First-principles data

isolated neutral Sc–In atom pair, most stable electronic state found within the spin-unrestricted approach | scalar-relativistic r2SCAN | ⟨S²⟩ at 1.3 Å 6.01 | ⟨S²⟩ at 1.4 Å 6.01 | ⟨S²⟩ at 1.5 Å 6.01 | ⟨S²⟩ at 1.6 Å 2.03 | ⟨S²⟩ at 1.8 Å 2.04 | ⟨S²⟩ at 2 Å 2.08
isolated neutral Ar–Ru atom pair, most stable electronic state found within the spin-unrestricted approach | scalar-relativistic r2SCAN | ⟨S²⟩ at 3.25 Å 6.00
an isolated pair of neutral Be and O atoms, lowest electronic state found, spin-unrestricted | scalar-relativistic r2SCAN | ⟨S²⟩ at 1.2 Å 0.00
isolated neutral Ca–Ca diatomic system, most stable electronic state found within the spin-unrestricted approach | scalar-relativistic r2SCAN | ⟨S²⟩ at 0.2 Å 2.03 | ⟨S²⟩ at 0.25 Å 2.00 | ⟨S²⟩ at 0.3 Å 0.00 | ⟨S²⟩ at 0.35 Å 2.00 | ⟨S²⟩ at 0.4 Å 2.00 | ⟨S²⟩ at 0.45 Å 2.00
isolated neutral N–Sn atom pair, most stable electronic state found within the spin-unrestricted approach | scalar-relativistic r2SCAN | ⟨S²⟩ at 1.6 Å 0.77 | ⟨S²⟩ at 1.8 Å 0.82
isolated neutral F–Fe atom pair, most stable electronic state found within the spin-unrestricted approach | scalar-relativistic r2SCAN | ⟨S²⟩ at 0.9 Å 3.75 | ⟨S²⟩ at 1 Å 3.75 | ⟨S²⟩ at 1.1 Å 3.76 | ⟨S²⟩ at 1.2 Å 3.77 | ⟨S²⟩ at 1.3 Å 3.80 | ⟨S²⟩ at 1.4 Å 3.90
an isolated pair of neutral Ca and Os atoms, lowest electronic state found, spin-unrestricted | scalar-relativistic r2SCAN | ⟨S²⟩ at 2.2 Å 2.08
isolated neutral P–Cs atom pair, most stable electronic state found within the spin-unrestricted approach | scalar-relativistic r2SCAN | ⟨S²⟩ at 2 Å 0.00 | ⟨S²⟩ at 2.2 Å 0.00 | ⟨S²⟩ at 2.4 Å 2.01 | ⟨S²⟩ at 2.6 Å 2.01
isolated neutral Mo–La atom pair, most stable electronic state found within the spin-unrestricted approach | scalar-relativistic r2SCAN | ⟨S²⟩ at 0.35 Å 0.75 | ⟨S²⟩ at 0.4 Å 0.75 | ⟨S²⟩ at 0.45 Å 0.75 | ⟨S²⟩ at 0.5 Å 0.75 | ⟨S²⟩ at 0.6 Å 15.75 | ⟨S²⟩ at 0.7 Å 3.83
isolated neutral Nb–Pd atom pair, most stable electronic state found within the spin-unrestricted approach | scalar-relativistic r2SCAN | ⟨S²⟩ at 0.7 Å 3.91 | ⟨S²⟩ at 0.8 Å 3.80 | ⟨S²⟩ at 0.9 Å 3.80 | ⟨S²⟩ at 1 Å 3.80 | ⟨S²⟩ at 1.1 Å 3.79 | ⟨S²⟩ at 1.2 Å 3.76
isolated neutral H–Pt atom pair, most stable electronic state found within the spin-unrestricted approach | scalar-relativistic r2SCAN | ⟨S²⟩ at 0.07 Å 0.75 | ⟨S²⟩ at 0.1 Å 0.75 | ⟨S²⟩ at 0.125 Å 0.75 | ⟨S²⟩ at 0.15 Å 0.75 | ⟨S²⟩ at 0.2 Å 0.75 | ⟨S²⟩ at 0.25 Å 0.75
isolated neutral Ne–In atom pair, most stable electronic state found within the spin-unrestricted approach | scalar-relativistic r2SCAN | ⟨S²⟩ at 3 Å 0.76
isolated neutral K–Cd atom pair, most stable electronic state found within the spin-unrestricted approach | scalar-relativistic r2SCAN | ⟨S²⟩ at 0.6 Å 1.15 | ⟨S²⟩ at 0.7 Å 0.76 | ⟨S²⟩ at 0.8 Å 0.76 | ⟨S²⟩ at 0.9 Å 0.76 | ⟨S²⟩ at 1 Å 0.76 | ⟨S²⟩ at 1.1 Å 0.76
isolated neutral Ga–Ru atom pair, most stable electronic state found within the spin-unrestricted approach | scalar-relativistic r2SCAN | ⟨S²⟩ at 2.2 Å 3.84
an isolated pair of neutral Mn and Ba atoms, lowest electronic state found, spin-unrestricted | scalar-relativistic r2SCAN | ⟨S²⟩ at 2.2 Å 4.48 | ⟨S²⟩ at 2.4 Å 4.86 | ⟨S²⟩ at 2.6 Å 5.15
isolated neutral Fe–Cs atom pair, most stable electronic state found within the spin-unrestricted approach | scalar-relativistic r2SCAN | ⟨S²⟩ at 1.3 Å 0.75 | ⟨S²⟩ at 1.4 Å 0.75 | ⟨S²⟩ at 1.5 Å 0.76 | ⟨S²⟩ at 1.6 Å 0.77 | ⟨S²⟩ at 1.8 Å 0.92 | ⟨S²⟩ at 2 Å 3.88
an isolated pair of neutral Mg and S atoms, lowest electronic state found, spin-unrestricted | scalar-relativistic r2SCAN | ⟨S²⟩ at 0.125 Å 1.00 | ⟨S²⟩ at 0.15 Å 1.00 | ⟨S²⟩ at 0.2 Å 2.01 | ⟨S²⟩ at 0.25 Å 2.01 | ⟨S²⟩ at 0.3 Å 1.43 | ⟨S²⟩ at 0.35 Å 6.01
isolated neutral La–Lu atom pair, most stable electronic state found within the spin-unrestricted approach | scalar-relativistic r2SCAN | ⟨S²⟩ at 0.4 Å 0.00 | ⟨S²⟩ at 0.45 Å 0.00 | ⟨S²⟩ at 0.5 Å 2.00 | ⟨S²⟩ at 0.6 Å 1.00 | ⟨S²⟩ at 0.7 Å 1.00 | ⟨S²⟩ at 0.8 Å 2.01
isolated neutral Tc–Te atom pair, most stable electronic state found within the spin-unrestricted approach | scalar-relativistic r2SCAN | ⟨S²⟩ at 1.4 Å 0.76 | ⟨S²⟩ at 1.5 Å 0.76 | ⟨S²⟩ at 1.6 Å 0.76 | ⟨S²⟩ at 1.8 Å 8.76 | ⟨S²⟩ at 2 Å 8.77 | ⟨S²⟩ at 2.2 Å 8.78
isolated neutral Ga–Cs atom pair, most stable electronic state found within the spin-unrestricted approach | scalar-relativistic r2SCAN | ⟨S²⟩ at 0.3 Å 2.01 | ⟨S²⟩ at 0.35 Å 1.00 | ⟨S²⟩ at 0.4 Å 1.00 | ⟨S²⟩ at 0.45 Å 6.00 | ⟨S²⟩ at 0.5 Å 6.01 | ⟨S²⟩ at 0.6 Å 6.00
isolated neutral N–Cs atom pair, most stable electronic state found within the spin-unrestricted approach | scalar-relativistic r2SCAN | ⟨S²⟩ at 1.1 Å 0.00 | ⟨S²⟩ at 1.2 Å 0.00 | ⟨S²⟩ at 1.3 Å 0.00 | ⟨S²⟩ at 1.4 Å 0.00 | ⟨S²⟩ at 1.5 Å 0.00 | ⟨S²⟩ at 1.6 Å 0.00
isolated neutral N–Zn atom pair, most stable electronic state found within the spin-unrestricted approach | scalar-relativistic r2SCAN | ⟨S²⟩ at 0.125 Å 0.75 | ⟨S²⟩ at 0.15 Å 0.75 | ⟨S²⟩ at 0.2 Å 0.75 | ⟨S²⟩ at 0.25 Å 0.76 | ⟨S²⟩ at 0.3 Å 0.76 | ⟨S²⟩ at 0.35 Å 0.76
an isolated pair of neutral Mg and Tc atoms, lowest electronic state found, spin-unrestricted | scalar-relativistic r2SCAN | ⟨S²⟩ at 1.1 Å 0.78 | ⟨S²⟩ at 1.2 Å 0.79 | ⟨S²⟩ at 1.3 Å 0.81 | ⟨S²⟩ at 1.4 Å 3.77 | ⟨S²⟩ at 1.5 Å 3.82 | ⟨S²⟩ at 1.6 Å 3.86
isolated neutral He–Tc atom pair, most stable electronic state found within the spin-unrestricted approach | scalar-relativistic r2SCAN | ⟨S²⟩ at 0.07 Å 0.77 | ⟨S²⟩ at 0.1 Å 3.75 | ⟨S²⟩ at 0.125 Å 3.75 | ⟨S²⟩ at 0.15 Å 3.75 | ⟨S²⟩ at 0.2 Å 3.75 | ⟨S²⟩ at 0.25 Å 3.75